monoclinic HfO2 (space group P21/c), N on O's site next to N on O's site, charge +3, spin 1/2, on the O site with 3 Hf at a mean 2.08 Å and the O site with 3 Hf at a mean 2.08 Å, about C1 symmetry, nucleus: Hf with 6 O at 2.03 to 2.23 Å and 1 N at 2.46 Å, 2.46 Å from the atom with the most spin by hybrid DFT (HSE06) (remark: the isotropic part lacks core polarization) -> ¹⁷⁷Hf isotropic hyperfine parameter a_iso 20.5 MHz, b(¹⁷⁷Hf) in A∥ = a + 2b 3.07 MHz